r²SCAN gives the (001) surface plane of NpS2 (space group P4/nmm, #129) (22.4 Å film) a work function of 4.92 eV.